Calculated properties

[r2SCAN meta-GGA] Ni3Zn (space group I4/mmm): CIE L* = 86, colour parameter a* = -1, CIELAB b* (+ yellow, − blue) = 6, C* = 6
[r2SCAN meta-GGA] Sr2Ag3Ge (space group Pmm2): CIE L* = 76, colour parameter a* = -5, CIELAB b* (+ yellow, − blue) = -5, C* = 7
[r2SCAN+rVV10] K₂InAs₂ (space group C2/m): CIE L* = 63, colour parameter a* = 1, CIELAB b* (+ yellow, − blue) = -2, C* = 2
[r2SCAN meta-GGA] NbAgAu (space group P4/nmm): CIE L* = 84, colour parameter a* = 1, CIELAB b* (+ yellow, − blue) = 4, C* = 4
[r2SCAN meta-GGA] IrZn₂ (space group P4/mmm): CIE L* = 80, colour parameter a* = 1, CIELAB b* (+ yellow, − blue) = 17, C* = 17
[r2SCAN meta-GGA] Y₂Rh₄Sn₃ (space group Cmce): CIE L* = 78, colour parameter a* = -2, CIELAB b* (+ yellow, − blue) = 5, C* = 5
[r2SCAN meta-GGA] NbW₂Mo₃ (space group Cmmm): CIE L* = 81, colour parameter a* = 2, CIELAB b* (+ yellow, − blue) = 0.00, C* = 2
[r2SCAN meta-GGA] YNi₂Al (space group R3̄m): CIE L* = 81, colour parameter a* = -1, CIELAB b* (+ yellow, − blue) = 3, C* = 4
[r2SCAN meta-GGA] Sc₃AlGe₂ (space group Immm): CIE L* = 72, colour parameter a* = 5, CIELAB b* (+ yellow, − blue) = 0.00, C* = 5
[r2SCAN meta-GGA] BaNi₂In₃ (space group Cmcm): CIE L* = 75, colour parameter a* = 1, CIELAB b* (+ yellow, − blue) = -1, C* = 2
[r2SCAN meta-GGA] Rh4AsP (space group P4/mmm): CIE L* = 76, colour parameter a* = -3, CIELAB b* (+ yellow, − blue) = 1, C* = 3
[r2SCAN meta-GGA] Ca₂Pd₄BiSb₃ (space group P4̄m2): CIE L* = 74, colour parameter a* = 14, CIELAB b* (+ yellow, − blue) = 20, C* = 24
[r2SCAN+U] Mg₆MnCrO₈ (space group P4/mmm): CIE L* = 30, colour parameter a* = -1, CIELAB b* (+ yellow, − blue) = -6, C* = 6
[r2SCAN+rVV10] PdV2Se6 (space group C2/m): CIE L* = 71, colour parameter a* = 1, CIELAB b* (+ yellow, − blue) = -1, C* = 2
[r2SCAN meta-GGA] Rh₅Zn (space group Cmmm): CIE L* = 90, colour parameter a* = 0.00, CIELAB b* (+ yellow, − blue) = 2, C* = 2
[r2SCAN meta-GGA] CoGa2Al (space group Cmcm): CIE L* = 79, colour parameter a* = 0.00, CIELAB b* (+ yellow, − blue) = -1, C* = 1
[r2SCAN meta-GGA] YAu₂Ga₃ (space group C2/m): CIE L* = 81, colour parameter a* = 0.00, CIELAB b* (+ yellow, − blue) = -1, C* = 1
[r2SCAN meta-GGA] Ti₃Rh₂ (space group P4/mmm): CIE L* = 73, colour parameter a* = 3, CIELAB b* (+ yellow, − blue) = -1, C* = 3
[r2SCAN meta-GGA] BaPd₄In₂Sn (space group R3̄m): CIE L* = 77, colour parameter a* = 4, CIELAB b* (+ yellow, − blue) = 9, C* = 10
[r2SCAN meta-GGA] Ti₂VAl (space group P4/mmm): CIE L* = 79, colour parameter a* = 1, CIELAB b* (+ yellow, − blue) = -2, C* = 2
[r2SCAN meta-GGA] NiRh₄Zn₅ (space group P4/mmm): CIE L* = 77, colour parameter a* = 0.00, CIELAB b* (+ yellow, − blue) = 1, C* = 1
[r2SCAN meta-GGA] InGa₂ (space group I4/mmm): CIE L* = 97, colour parameter a* = 0.00, CIELAB b* (+ yellow, − blue) = 0.00, C* = 0.00
[r2SCAN meta-GGA] La2Rh5Cu2In (space group P4/mbm): CIE L* = 77, colour parameter a* = 1, CIELAB b* (+ yellow, − blue) = 4, C* = 4
[r2SCAN meta-GGA] Zr₃Ru₃Ge₂Si (space group P6̄2m): CIE L* = 77, colour parameter a* = 2, CIELAB b* (+ yellow, − blue) = 0.00, C* = 2